{"compound": "tetragonal Na₄Pb", "space_group": "I4/m", "method": "r2SCAN meta-GGA", "electrons per atom (filled shells, Pb 6s)": 1.8, "band centre from the Fermi level (filled shells, Pb 6s) [eV]": -8.13, "electrons per atom (filled shells, Pb 6p)": 3.9, "band centre from the Fermi level (filled shells, Pb 6p) [eV]": -1.16}
{"compound": "tetragonal SrPdIn₅", "space_group": "P4/mmm", "method": "r2SCAN meta-GGA", "interband ε2 (0.5 eV)": 68, "interband ε2 (0.75 eV)": 56, "interband ε2 (1 eV)": 52, "interband ε2 (1.25 eV)": 44, "interband ε2 (1.5 eV)": 36, "interband ε2 (2 eV)": 19}
{"compound": "Ba2Mg6AgAl", "space_group": "R-3m", "method": "r2SCAN meta-GGA", "electrons per atom (filled shells, Ba 5p)": 6.0, "band centre from the Fermi level (filled shells, Ba 5p) [eV]": -14.41, "electrons per atom (filled shells, Ag 4d)": 9.9, "band centre from the Fermi level (filled shells, Ag 4d) [eV]": -5.59, "electrons per atom (filled shells, Al 3p)": 3.9, "band centre from the Fermi level (filled shells, Al 3p) [eV]": -1.83}
{"compound": "orthorhombic Cs₂NaGdP₂", "space_group": "Ibam", "method": "HSE06 hybrid DFT", "calculated band gap [eV]": 1.8}
{"compound": "monoclinic Tl₂MnPa₂S₆", "space_group": "C2/m", "method": "HSE06 hybrid DFT", "calculated least direct gap [eV]": 1.74}
{"compound": "monoclinic Fr₂SiS₄", "space_group": "C2/m", "method": "r2SCAN + SOC", "valence spin splitting [meV]": 0.00, "valence spin splitting coefficient α [eV Å]": 0.00, "conduction spin splitting [meV]": 0.00, "conduction spin splitting coefficient α [eV Å]": 0.00}
{"compound": "FrRb3Au4", "space_group": "R-3m", "method": "r2SCAN shifted to the HSE06 gap + SOC", "refractive index at long wavelengths": 2.57, "electronic permittivity": 6.63, "refractive index at 589 nm": 3.21, "birefringence at long wavelengths": 0.003, "birefringence at 589 nm": 0.001, "onset of direct absorption at 1 per μm [eV]": 1.55}
{"compound": "trigonal Na₃Mo(PO₄)₂", "space_group": "P3̄m1", "method": "r2SCAN+U", "distance to the next valence band of its spin [eV]": 0.18}
{"compound": "monoclinic NaGa₅I₆", "space_group": "C2/m", "method": "r2SCAN+rVV10", "energy above hull [meV/atom]": 102, "cohesive energy [eV/atom]": 2.55, "density [g/cm³]": 4.58, "formation energy with spin-orbit coupling [eV/atom]": -0.454}
{"compound": "monoclinic C₁₆H₁₂FeN₈", "space_group": "C2/c", "method": "r2SCAN+rVV10", "gap slope with pressure [meV/GPa]": -26.4, "calculated gap slope with log volume [eV]": 0.41, "calculated least direct gap slope with log volume [eV]": 0.38, "hydrostatic bulk modulus [GPa]": 15.7}
{"compound": "RbPbI3", "space_group": "Pnma", "method": "r2SCAN shifted to the HSE06 gap + SOC", "refractive index at 589 nm (along a)": 2.47, "refractive index at 589 nm (along b)": 2.60, "refractive index at 589 nm (along c)": 2.49}
{"compound": "Na3Ba2SrAs2P", "space_group": "Amm2", "method": "r2SCAN+rVV10", "formation energy [eV/atom]": -1.0}
{"compound": "CoNi2Cu", "space_group": "R-3m", "method": "r2SCAN + SOC", "spin magnetisation [T]": 0.86}
{"compound": "CsTlSnSe2", "space_group": "C2/m", "method": "r2SCAN+rVV10", "electrons per atom (filled shells, Cs 5p)": 5.9, "band centre from the valence band top (filled shells, Cs 5p) [eV]": -8.79, "electrons per atom (filled shells, Tl 6s)": 1.8, "band centre from the valence band top (filled shells, Tl 6s) [eV]": -4.81, "electrons per atom (filled shells, Tl 6p)": 1.1, "electrons per atom (filled shells, Sn 5s)": 1.7}
{"compound": "HfZr2Pd4Sb4", "space_group": "I-42m", "method": "r2SCAN shifted to the HSE06 gap", "refractive index at 589 nm (across c)": 5.28, "refractive index at 589 nm (along c)": 5.81}
{"compound": "tetragonal VPd₁₄Sn", "space_group": "P4/mmm", "method": "r2SCAN meta-GGA", "resistivity times mean free path along worst axis [×10⁻¹⁶ Ω m²]": 14.1, "spin polarisation of current [%]": -12}